First-principles data

Within PBEsol, antifluorite Li2S (Fm-3m) is found to have a Poisson's ratio (Hill average) of 0.187, a longitudinal speed of sound in a polycrystal of 7.202 km/s, a transverse speed of sound in a polycrystal of 4.468 km/s and an elastic Debye temperature of 593.8 K.